First-principles data

ωB97X-D3(BJ) predicts that IrCl3 + SiF2 → Ir(SiClF2)Cl2 (insertion, gas phase) has an Ir Hirshfeld charge (product) of 0.18 e and a Si Hirshfeld charge (product) of 0.41 e.
ωB97X-D3(BJ) gives the gas-phase oxidative addition IrCl(CO)3 + HI → IrHClI(CO)3 (remark: the path may end in a higher isomer of the product) an Ir Hirshfeld charge (product) of 0.12 e.